DFT results

Compound  Case  Functional  Remark  Result
Sn-substituted InSb (F-43m, 3.12% Sn occupancy on the In site, 4.5×10²⁰ cm⁻³)  periodic array of neutral dopants, at the undoped r2SCAN+rVV10 lattice, no spin-orbit coupling  HSE06 on r2SCAN geometries  not checked against measurements  VBM energy of the doped crystal relative to the pristine VBM, after alignment at the host cores -0.037 eV; spectral weight PKm(k) of the valence band edge state 100 %; projection of the VBM state onto Sn 0.5 %; conduction-band shift ΔEc relative to the undoped crystal, aligned at the host cores -0.121 eV; fraction of spectral weight preserved at the conduction band edge 93 %; CBM weight on Sn 3.5 %
cubic SrTiO₃ (Pm-3m) containing 1.0×10²¹ cm⁻³ substitutional F on O sites (2.08% site fraction)  periodic array of neutral dopants, at the undoped r2SCAN lattice, no spin-orbit coupling  r2SCAN  not checked against measurements; forms that distort the whole host were lower  VBM energy of the doped crystal relative to the pristine VBM, after alignment at the host cores -0.059 eV; spectral weight PKm(k) of the valence band edge state 98 %; projection of the VBM state onto F 0.1 %; conduction-band shift ΔEc relative to the undoped crystal, aligned at the host cores 0.078 eV; fraction of spectral weight preserved at the conduction band edge 99 %; CBM weight on F 0.0 %
Zn₂SnO₄ (P₄₁₂₂) with 12.5% of the Sn sites occupied by Mo (1.5×10²¹ cm⁻³)  periodic array of neutral dopants, at the undoped r2SCAN lattice, no spin-orbit coupling  r2SCAN  not checked against measurements  VBM energy of the doped crystal relative to the pristine VBM, after alignment at the host cores -0.014 eV; spectral weight PKm(k) of the valence band edge state 97 %; projection of the VBM state onto Mo 0.3 %; energy of the minority-spin valence band edge relative to the majority-spin edge 0.015 eV; conduction-band shift ΔEc relative to the undoped crystal, aligned at the host cores 0.155 eV; fraction of spectral weight preserved at the conduction band edge 94 %
rutile-phase GeO₂ (space group P42/mnm) with 3.12% of the O atoms replaced by Cl (2.2×10²¹ cm⁻³)  periodic array of neutral dopants, at the undoped r2SCAN lattice, no spin-orbit coupling  LAK on r2SCAN geometries  not checked against measurements  VBM energy of the doped crystal relative to the pristine VBM, after alignment at the host cores -0.026 eV; spectral weight PKm(k) of the valence band edge state 96 %; projection of the VBM state onto Cl 3.3 %; conduction-band shift ΔEc relative to the undoped crystal, aligned at the host cores -0.040 eV; fraction of spectral weight preserved at the conduction band edge 97 %; CBM weight on Cl 1.9 %
cubic BN (F-43m) containing 1.3×10²¹ cm⁻³ substitutional Sn on B sites (1.56% site fraction)  periodic array of neutral dopants, at the undoped r2SCAN lattice, no spin-orbit coupling  LAK on r2SCAN geometries  not checked against measurements  VBM energy of the doped crystal relative to the pristine VBM, after alignment at the host cores -0.012 eV; spectral weight PKm(k) of the valence band edge state 96 %; projection of the VBM state onto Sn 1.2 %; conduction-band shift ΔEc relative to the undoped crystal, aligned at the host cores -0.134 eV; fraction of spectral weight preserved at the conduction band edge 97 %; CBM weight on Sn 8.1 %
P63mc AlN containing 1.3×10²¹ cm⁻³ of B_Al substitutional defects (2.78% of Al sites)  periodic array of neutral dopants, at the undoped r2SCAN lattice, no spin-orbit coupling  TASK on r2SCAN geometries  not checked against measurements  VBM energy of the doped crystal relative to the pristine VBM, after alignment at the host cores 0.077 eV; spectral weight PKm(k) of the valence band edge state 98 %; projection of the VBM state onto B 0.3 %; conduction-band shift ΔEc relative to the undoped crystal, aligned at the host cores -0.079 eV; fraction of spectral weight preserved at the conduction band edge 92 %; CBM weight on B 2.9 %
Zn2SnO4 (P4122) with Ta on 25% of the Sn sites (3.1×10²¹ cm⁻³)  periodic array of neutral dopants, at the undoped r2SCAN lattice, no spin-orbit coupling  TASK on r2SCAN geometries  not checked against measurements; dopant states pin the Fermi level, so the carrier count is an estimate  VBM energy of the doped crystal relative to the pristine VBM, after alignment at the host cores -0.131 eV; spectral weight PKm(k) of the valence band edge state 96 %; projection of the VBM state onto Ta 0.3 %; conduction-band shift ΔEc relative to the undoped crystal, aligned at the host cores 0.111 eV; fraction of spectral weight preserved at the conduction band edge 92 %; CBM weight on Ta 2.0 %
Zn₂SnO₄ (P₄₁₂₂) with 12.5% of the Zn sites occupied by Ta (3.1×10²¹ cm⁻³)  periodic array of neutral dopants, site beside 6 O, at the undoped r2SCAN lattice, site symmetry 1, no spin-orbit coupling  TASK on r2SCAN geometries  not checked against measurements; its carriers are neither clearly free nor bound  VBM energy of the doped crystal relative to the pristine VBM, after alignment at the host cores -0.109 eV; spectral weight PKm(k) of the valence band edge state 66 %; projection of the VBM state onto Ta 0.5 %; energy of the minority-spin valence band edge relative to the majority-spin edge 0.012 eV
cubic ZnS (F-43m) with Ga on 1.56% of the Zn sites (4.0×10²⁰ cm⁻³)  periodic array of neutral dopants, at the undoped r2SCAN lattice, no spin-orbit coupling  TASK on r2SCAN geometries  not checked against measurements  VBM energy of the doped crystal relative to the pristine VBM, after alignment at the host cores -0.007 eV; spectral weight PKm(k) of the valence band edge state 100 %; projection of the VBM state onto Ga 0.1 %; energy of the minority-spin valence band edge relative to the majority-spin edge 0.007 eV
GaAs (F-43m) with Hg on 6.25% of the Ga sites (1.4×10²¹ cm⁻³)  periodic array of neutral dopants, at the undoped r2SCAN lattice, no spin-orbit coupling  HSE06 on r2SCAN geometries  not checked against measurements  VBM energy of the doped crystal relative to the pristine VBM, after alignment at the host cores 0.230 eV; spectral weight PKm(k) of the valence band edge state 89 %; projection of the VBM state onto Hg 5.7 %; conduction-band shift ΔEc relative to the undoped crystal, aligned at the host cores 0.075 eV; fraction of spectral weight preserved at the conduction band edge 97 %; CBM weight on Hg 1.6 %
Pb-doped GaAs (F-43m, 6.25% of Ga sites substituted, 1.4×10²¹ cm⁻³)  periodic array of neutral dopants, at the undoped r2SCAN lattice, no spin-orbit coupling  TASK on r2SCAN geometries  not checked against measurements; its carriers are neither clearly free nor bound  VBM energy of the doped crystal relative to the pristine VBM, after alignment at the host cores 0.015 eV; spectral weight PKm(k) of the valence band edge state 96 %; projection of the VBM state onto Pb 2.2 %; energy of the minority-spin valence band edge relative to the majority-spin edge 0.044 eV
rutile-phase GeO₂ (space group P42/mnm) with 6.25% of the Ge atoms replaced by Zr (2.2×10²¹ cm⁻³)  periodic array of neutral dopants, at the undoped r2SCAN lattice, no spin-orbit coupling  r2SCAN  not checked against measurements  VBM energy of the doped crystal relative to the pristine VBM, after alignment at the host cores -0.014 eV; spectral weight PKm(k) of the valence band edge state 98 %; projection of the VBM state onto Zr 0.1 %; conduction-band shift ΔEc relative to the undoped crystal, aligned at the host cores 0.325 eV; fraction of spectral weight preserved at the conduction band edge 88 %; CBM weight on Zr 0.6 %
In2O3 (Ia-3) with Se on 2.08% of the O sites (9.5×10²⁰ cm⁻³)  periodic array of neutral dopants, at the undoped r2SCAN lattice, no spin-orbit coupling  LAK on r2SCAN geometries  not checked against measurements  VBM energy of the doped crystal relative to the pristine VBM, after alignment at the host cores -0.023 eV; spectral weight PKm(k) of the valence band edge state 91 %; projection of the VBM state onto Se 0.6 %; conduction-band shift ΔEc relative to the undoped crystal, aligned at the host cores 0.094 eV; fraction of spectral weight preserved at the conduction band edge 97 %; CBM weight on Se 1.2 %
InSb (F-43m) with Mg on 6.25% of the In sites (9.0×10²⁰ cm⁻³)  periodic array of neutral dopants, at the undoped r2SCAN+rVV10 lattice, no spin-orbit coupling  r2SCAN  not checked against measurements  VBM energy of the doped crystal relative to the pristine VBM, after alignment at the host cores 0.046 eV; spectral weight PKm(k) of the valence band edge state 99 %; projection of the VBM state onto Mg 0.4 %; conduction-band shift ΔEc relative to the undoped crystal, aligned at the host cores 0.194 eV; fraction of spectral weight preserved at the conduction band edge 95 %; CBM weight on Mg 0.8 %